perovskite CaNbO₃, (100) surface, 5.6 Å film by r²SCAN → surface energy 1.34 J/m2